- Cd4SnS5 (I4/mmm): AM05 density of electronic states g(E) within roughly 0.2 eV on either side of the Fermi level 0.107 states/eV per atom
- In8AlGaP6Sb4 (C2): r²SCAN formation energy per atom -0.29 eV/atom
- CdS (cadmium sulphide) (R3m): sX-LDA theoretical bandgap 1.75 eV; vs observed: CdS (wurtzite, P63mc): band gap = 2.5 eV (bulk)
- Ti3B2O (Immm): RPA@r²SCAN energy relative to the ordered C2/m structure -23.50 meV atom⁻¹
- MnFe2PdNi2 (P4mm): r²SCAN magnetization M 1.94 Bohr magnetons per atom
- Fe3GaSn2 (P6/mmm): WC (remark: not the ground state) magnetization M 0.85 Bohr magnetons per atom
- copper aluminate spinel, -1% uniaxial strain along [001]: MVS magnetization M 0.14 Bohr magnetons per atom
- S (sulfur) (C2/c), +1.5% shear strain between [010] and [001]: r²SCAN (remark: doubtful) directional harmonic mean hole mass ⟨1/m_h*⟩⁻¹ 0.605 m_0